Computed values

* CuGaSi2O6 (R3), +2% biaxial strain in the (0001) plane, other dimensions held: r²SCAN strain-induced change in total energy 12.82 meV per atom, ⟨σ$_∥$⟩ (tension positive) 11.54 GPa
* AlZn$_2$Au$_8$ (C2/m, no. 12), -3% biaxial strain in (100), no Poisson relaxation: r²SCAN (remark: doubtful) strain-induced change in total energy 30.34 meV per atom
* Ba2CaTaO6 (C2/m), +1% biaxial strain in the (001) plane: MACE-MPA-0 (machine-learned potential) strain-induced change in total energy 1.518 meV per atom, ⟨σ$_∥$⟩ (tension positive) 1.522 GPa
* Al$_2$GaIn$_5$N$_2$P$_6$ (Cm, no. 8), under uniaxial strain of +1% in the [001] direction: GGA-PBEsol strain-induced change in total energy 0.661 meV per atom, stress along the uniaxial loading direction (positive for tension) 1.062 GPa
* NbHf$_3$O$_8$ (P$\bar{4}$m2, no. 115), (001) plane strained biaxially by -1.5%: GGA-PBEsol strain-induced change in total energy 9.708 meV per atom, ⟨σ$_∥$⟩ (tension positive) -9.639 GPa
* Sb$_2$Te$_3$ (P$\bar{3}$m1, no. 164), +3% [1$\bar{1}$00] uniaxial strain, lateral dimensions fixed: CHGNet 0.3.0+D3(BJ) (machine-learned potential) strain-induced change in total energy 3.095 meV per atom, stress along the uniaxial loading direction (positive for tension) 1.077 GPa
* Mo$_5$Ti$_3$ (P4/mmm, no. 123), (110) plane strained biaxially by -2.4%: PET-OMat-S (machine-learned potential) strain-induced change in total energy 10.87 meV per atom, ⟨σ$_∥$⟩ (tension positive) -4.776 GPa
* NbVO$_4$ (P2$_1$/m, no. 11), under +2.25% shear between [001] and [100]: PET-OMat-S (machine-learned potential) strain-induced change in total energy 0.441 meV per atom, shearing stress (τ) 0.354 GPa